PBEsol run on ordered Sc₀.₇₅In₀.₂₅N (I4/mmm), -1% biaxial strain in the (001) plane finished: strain normal to the (001) plane = 0.701 %
PBEsol run on lanthanum aluminum oxide (P3m1) (remark: without LO-TO splitting) finished: highest zone-center phonon = 710 cm⁻¹
AM05 run on BaPbLaPO6 (F-43m) finished: calculated smallest direct gap = 2.846 eV
PBEsol run on tantalum(V) oxide (Cmmm), +2.4% biaxial strain in the (010) plane, other dimensions held finished: mean distance to the nearest neighbour = 1.966 Å, shortest distance from O to its first shell of neighbours = 1.917 Å, longest distance from O to its first shell of neighbours = 2.190 Å